First-principles data

HISS predicts that tetragonal MgAg2SiS4 (I-4, no. 82) has a lowest optical phonon frequency at Γ (imaginary shown as negative) of 41.04 cm^-1. r2SCAN predicts that tetragonal CuInBr4 (I-4, no. 82) has a lowest optical phonon frequency at Γ (imaginary shown as negative) of 43.42 cm^-1, a directionally averaged lattice thermal conductivity κ_L at 300 K of 0.392 W m⁻¹ K⁻¹, a κ_L perpendicular to c at 300 K of 0.312 W m⁻¹ K⁻¹, a lattice thermal conductivity κ_L along c at 300 K of 0.552 W m⁻¹ K⁻¹ and an average κ_L at 300 K (isotopically pure) of 0.392 W m⁻¹ K⁻¹. PBEsol gives tetragonal Ag4SnBi (P4/mmm, no. 123) a lowest optical phonon frequency at Γ (imaginary shown as negative) of 45.53 cm^-1. PBEsol predicts that stannite-type copper zinc germanium sulfide (-0.5% equibiaxial strain in (001)) has a lowest optical phonon frequency at Γ (imaginary shown as negative) of 80.26 cm^-1. PBEsol predicts that tetragonal TiSiO4 (titanium orthosilicate) (I-4, no. 82) has a lowest optical phonon frequency at Γ (imaginary shown as negative) of 25.38 cm^-1, a direction-averaged optical dielectric constant of 2.598, a directionally averaged long-wavelength refractive index of 1.612 and a birefringence (n_e − n_o) of 0.000. rVV10 predicts that 4Hb-TaS2 (P63/mmc) has a lowest optical phonon frequency at Γ (imaginary shown as negative) of 18.70 cm^-1. MACE-MPA-0 (machine-learned potential) predicts that cubic Bi12SnO20 (I23, no. 197) has a lowest optical phonon frequency at Γ (imaginary shown as negative) of 40.70 cm^-1. MACE-MPA-0 (machine-learned potential) predicts that Sn2GePb7 (R3m) has a lowest optical phonon frequency at Γ (imaginary shown as negative) of 13.36 cm^-1. PBEsol gives tetragonal B3As2Sb (I-4m2, no. 119) a lowest optical phonon frequency at Γ (imaginary shown as negative) of 132.2 cm^-1, a directionally averaged lattice thermal conductivity κ_L at 300 K of 288.5 W m⁻¹ K⁻¹, a κ_L perpendicular to c at 300 K of 350.3 W m⁻¹ K⁻¹ and an average κ_L at 300 K (isotopically pure) of 347.4 W m⁻¹ K⁻¹. MACE-MPA-0 (machine-learned potential) predicts that monoclinic MoNi2 (C2/c, no. 15) has a lowest optical phonon frequency at Γ (imaginary shown as negative) of 103.8 cm^-1. PBEsol gives 4H-zinc sulphide (ε_[0001] = -0.8%, uniaxial) a lowest optical phonon frequency at Γ (imaginary shown as negative) of 56.41 cm^-1, a directionally averaged lattice thermal conductivity κ_L at 300 K of 34.51 W m⁻¹ K⁻¹, a κ_L perpendicular to c at 300 K of 35.25 W m⁻¹ K⁻¹, a lattice thermal conductivity κ_L along c at 300 K of 33.02 W m⁻¹ K⁻¹ and an average κ_L at 300 K (isotopically pure) of 39.05 W m⁻¹ K⁻¹. In the lab, unstrained ZnS (phase not stated) shows a thermal conductivity of 0.27 W/(cm K) (300 K, pulse method). In the lab, unstrained ZnS (wurtzite, P63mc) shows a thermal conductivity of 27 W/(m K) (in the basal plane). In the lab, unstrained ZnS (zincblende, F-43m) shows a thermal conductivity of 0.26 W/(cm K) (300 K). r2SCAN predicts that tetragonal LiAgAl2Te4 (I-4, no. 82) has a lowest optical phonon frequency at Γ (imaginary shown as negative) of 41.16 cm^-1. r2SCAN predicts that triclinic ZnIn3BiTe4 (P1, no. 1) has a lowest optical phonon frequency at Γ (imaginary shown as negative) of 45.45 cm^-1. MACE-MPA-0 (machine-learned potential) gives BeHg3S4 (I-42m) a lowest optical phonon frequency at Γ (imaginary shown as negative) of 33.80 cm^-1. PET-OMAD-S (machine-learned potential) predicts that tetragonal B7NP6 (I-4m2, no. 119) has a lowest optical phonon frequency at Γ (imaginary shown as negative) of 101.9 cm^-1. r2SCAN predicts that tetragonal KRb2VO4 (I-42m, no. 121) (at a pressure of 2.5 GPa) has a lowest optical phonon frequency at Γ (imaginary shown as negative) of 23.70 cm^-1, a direction-averaged optical dielectric constant of 2.718, a directionally averaged long-wavelength refractive index of 1.649 and a birefringence (n_e − n_o) of -0.015. PBEsol gives tetragonal LaFeGe3 (I4mm, no. 107) (-1.5% equibiaxial strain in (001)) a lowest optical phonon frequency at Γ (imaginary shown as negative) of 108.1 cm^-1. MACE-MPA-0 (machine-learned potential) predicts that triclinic KB3S5 (P1, no. 1) (ε_[010] = -2.4%, uniaxial) has a lowest optical phonon frequency at Γ (imaginary shown as negative) of 69.78 cm^-1. CHGNet 0.3.0+D3(BJ) (machine-learned potential) gives stannite copper zinc germanium selenide (I-42m, no. 121) (sheared by +1.8% between the [001] and [100] axes) a lowest optical phonon frequency at Γ (imaginary shown as negative) of 12.66 cm^-1. PBEsol gives HfSiO4 (I41/amd) (+1% uniaxial strain along [001]) a lowest optical phonon frequency at Γ (imaginary shown as negative) of 138.1 cm^-1. MACE-MPA-0 (machine-learned potential) predicts that InB3Sb2As2 (Amm2) has a lowest optical phonon frequency at Γ (imaginary shown as negative) of 46.37 cm^-1. PBEsol predicts that Pt3Cd (P-6m2) has a lowest optical phonon frequency at Γ (imaginary shown as negative) of 37.80 cm^-1, a phonon-induced electrical resistivity parallel to the basal plane at 300 K of 13.06 μΩ·cm, a ρ_c (phonon-limited, 300 K) of 21.62 μΩ·cm, an electron-phonon coupling constant λ of 0.482 and an electron mean free path at 300 K of 5.786 nm. LDA predicts that orthorhombic Pb4ZnS4Te (Imm2, no. 44) has a lowest optical phonon frequency at Γ (imaginary shown as negative) of -53.96 cm^-1. r2SCAN gives trigonal W2TiSiC4 (P3m1, no. 156) (ε_biax = +2% in the (0001) plane, all other strains zero) a lowest optical phonon frequency at Γ (imaginary shown as negative) of 70.60 cm^-1.